Calculated properties

Formula  Symmetry  System  Functional  Remark  Energy of substitution [eV]
magnesium germanide  P4/nmm  Al substituting for Mg (12-fold site), 1-in-16 replacement  LDA  doubtful: it includes the strain energy of another functional's geometry  0.20
Rb4AuICl2  P2/m  Br substituting for Cl (site 2 of 2), 1-in-8 replacement  r2SCAN  -  0.25
strontium scandium iron oxide (Sr3ScFe2O9)  P-3m1  Ba substituting for Sr (site 2 of 2), 1-in-9 replacement  GAM  doubtful: it includes the strain energy of another functional's geometry  0.17
Mo-Pd-Al compound MoPd6Al  P4/mmm  W substituting for Mo, 1-in-4 replacement  r2SCAN+rVV10  -  0.02
W3GeSi5  Fmm2  Bi substituting for Si (next to 1 Ge, 4 Si and 5 W), 1-in-15 replacement  r2SCAN+D3(BJ)  doubtful: it includes the strain energy of another functional's geometry  4.49
Ni-In-Bi compound Ni2InBi  P-6m2  Sn substituting for Bi (site 1 of 2), 1-in-9 replacement  r2SCAN+SOC  doubtful: it includes the strain energy of another functional's geometry  -0.75
ordered Hf0.75Zr0.25Se0.75Te1.25  P3m1  Cl substituting for Te (site 1 of 5), 1-in-20 replacement  r2SCAN  doubtful: it includes the strain energy of another functional's geometry  -1.09
Ta3W  P4/mmm  Hf substituting for W, 1 in 8  r2SCAN  -  0.54